Within PBEsol, a (11-20)-oriented surface of γ-MoC (8.7 Å thick film) is found to have an E_vac − EF of 4.33 eV. In experiments on MoC (phase not stated), the work function is 3.8 eV.
Within vdW-DF-C09, a (111)-oriented surface of L12 FeNi3 in Pm-3m (4.1 Å thick film) is found to have an E_vac − EF of 5.00 eV.
Within PBE, a (11-20)-oriented surface of Si2CGe in P3m1 (5.2 Å thick film) is found to have an E_vac − EF of 4.68 eV.
Within PBEsol, a (11-20)-oriented surface of SnZnCTe in R3m (5.7 Å thick film) is found to have an E_vac − EF of 4.54 eV.
The (110) surface of Al2Cu in Immm (6.8 Å film) was studied in PBE, where its E_vac − EF equals 4.13 eV.
Within r2SCAN, a slab cut parallel to the (100) plane of Ti2BC (≈9-Å-thick layer with the outermost Ti substituted by Zr, indices in the ordered crystal's lattice basis) is found to have an E_vac − EF of 3.09 eV.
Within PBEsol, a (001)-oriented surface of Cu3Co2 in Immm (12.2 Å thick film) is found to have an E_vac − EF of 4.78 eV.
A sheet of VHfS4 in P2/m (1 layer) was studied in LDA (remark: doubtful), where its E_vac − EF equals 5.79 eV.
A (101)-oriented surface of CuO in P42/mmc (7.6 Å thick film) was studied in BLYP, where its E_vac − EF equals 5.32 eV. As measured, CuO (C2/c) has a work function of 5.34 eV (photoemission).
Within r2SCAN, a (001)-oriented surface of In2Ni3Sb2 in C2/m (9.9 Å thick film) is found to have an E_vac − EF of 3.85 eV.
A freestanding sheet of FeCdBr4 in C2/m (2-layer stack) was studied in r²SCAN+rVV10, where its E_vac − EF equals 5.38 eV.
A (001)-oriented surface of Nb (11.6 Å thick film) was studied in revPBE, where its E_vac − EF equals 3.36 eV. In experiments on it, the work function is 4.02 eV (bcc, single crystal, (001) face).
The (110) surface of CrTiHfN3 in I4mm (8.6 Å film) was studied in LDA, where its E_vac − EF equals 3.14 eV.
The point defect S_{P} in a sheet of BP (1 in every 16 substituted) was studied in MS2, where its E_vac − EF equals 3.84 eV.
Within PBEsol, a slab cut parallel to the (110) plane of CdSr (thickness ~11 Å, La replacing the outermost Sr atoms) is found to have an E_vac − EF of 3.16 eV.
Within PBE, a (010)-oriented surface of NiPtRu2 in Cm (4.0 Å thick film) is found to have an E_vac − EF of 4.44 eV.
A (110)-oriented surface of cubic LaH2 (4.0 Å thick film) was studied in LDA, where its E_vac − EF equals 2.41 eV.
A (001) film of HfVGe (about 7 Å thick (on the ordered crystal's own axes), with Ga for the outermost Ge) was studied in PBE, where its E_vac − EF equals 3.50 eV.
Within r2SCAN, a slab cut parallel to the (100) plane of VO2 (thickness ~9 Å, S replacing the outermost O atoms) is found to have an E_vac − EF of 6.11 eV.
The (11-20) surface of CoAgAl4 in R-3m (4.1 Å film) was studied in r2SCAN, where its E_vac − EF equals 4.06 eV.
Within r2SCAN, a freestanding sheet of ordered Hf0.5Zr0.5TeS0.25Se0.75 is found to have an E_vac − EF of 5.04 eV.
A (11-20)-oriented surface of ordered Zr0.5Ti0.5N in R-3m (9.3 Å thick film) was studied in PBEsol, where its E_vac − EF equals 2.79 eV.
Within r2SCAN, a (110)-oriented surface of fluorite-type Al2Pt (8.3 Å thick film) is found to have an E_vac − EF of 4.52 eV.
The (110) surface of CuIn4 in Ccce (11.0 Å film) was studied in r²SCAN+rVV10, where its E_vac − EF equals 4.22 eV.
Within PBEsol, a (100)-oriented surface of NbTiO4 in Cmmm (6.6 Å thick film) is found to have an E_vac − EF of 4.69 eV.
Within PBE+D3(BJ), a freestanding sheet of AlInSe2Te in Cm (2-layer stack) (remark: doubtful) is found to have an E_vac − EF of 5.28 eV.
Within PBEsol, a (110)-oriented surface of Bi2In2Ni3 in C2/m (7.9 Å thick film) is found to have an E_vac − EF of 4.23 eV.
Within PBEsol, the (110) surface of half-Heusler MgPtSb in F-43m (4.5 Å film) is found to have an E_vac − EF of 3.98 eV.
Within PBEsol, a (110)-oriented surface of Al2CuCo in P4/mmm (8.1 Å thick film) is found to have an E_vac − EF of 4.79 eV.
A (110) film of WSi2 (about 9 Å thick, with Ta for the outermost W) was studied in LDA, where its E_vac − EF equals 4.58 eV.
Within rVV10, a (001)-oriented surface of rock-salt ScC (18.5 Å thick film) is found to have an E_vac − EF of 4.47 eV.
The neutral point defect V_{Ga} (site 1 of 2) in a sheet of GeGa2Te4 (28 atoms per supercell) was studied in PBEsol (remark: doubtful), where its E_vac − EF equals 4.99 eV.